Simulation summary

Formula & Space group & Functional & Result \\
\hline
Mg2Si2AsP3 & No. 5 & HSE & calculated smallest direct band-gap energy Eg,dir 1.93 eV; calculated Eg (with SOC) 1.92 eV \\
Sr2FeH6 & No. 225 & HSE & calculated smallest direct band-gap energy Eg,dir 3.78 eV \\
K2S3 & No. 36 & HSE & calculated smallest direct band-gap energy Eg,dir 2.42 eV \\
Li5Ni2Fe5O12 & C2 & HSE & calculated smallest direct band-gap energy Eg,dir 3.12 eV \\
anti-Ruddlesden-Popper Ba4Sb2O & - & HSE & calculated smallest direct band-gap energy Eg,dir 1.16 eV; calculated Eg (with SOC) 0.95 eV \\
CuBeGaSe3 & No. 9 & HSE & calculated smallest direct band-gap energy Eg,dir 1.85 eV; calculated Eg (with SOC) 1.83 eV \\
Mg2Ta2O7 & P21/c & HSE & calculated smallest direct band-gap energy Eg,dir 5.01 eV \\
MgAl2GeN4 & No. 121 & HSE & calculated smallest direct band-gap energy Eg,dir 4.71 eV \\
TeSe3O9 & Cc & HSE & calculated smallest direct band-gap energy Eg,dir 3.70 eV; calculated Eg (with SOC) 3.66 eV \\
La3AlO6 & No. 36 & HSE & calculated smallest direct band-gap energy Eg,dir 5.85 eV; calculated Eg (with SOC) 5.79 eV \\
Ca3PN & No. 221 & HSE & calculated smallest direct band-gap energy Eg,dir 1.63 eV \\
CsNaSe & No. 129 & HSE & calculated smallest direct band-gap energy Eg,dir 3.22 eV \\